{"formula": "hydroxylated α-cristobalite SiO2(101) (single silanols, 4.9 OH/nm²)", "case": "band of the Si-O stretch of OH bonded to Si (mixed with the bend of OH bonded to Si; motion of the slab's own bonds; 9 modes per cell) at the reacting site before the step O-SiMe3* + AlCl3 → O-AlCl2* + SiMe3Cl (earlier: SiMe3(NMe2) binds at O-H and loses NMe2 as HNMe2), 1.6 nm² cell", "xc": "r2SCAN+rVV10", "remark": "such values missed their lab check in r2SCAN+rVV10", "harmonic wavenumber of the band's lowest mode [cm-1]": 889, "harmonic wavenumber of the band's highest mode [cm-1]": 975, "harmonic wavenumber (as seen by a field normal to the surface) [cm-1]": 933, "harmonic wavenumber (as seen by a field parallel to the surface) [cm-1]": 912}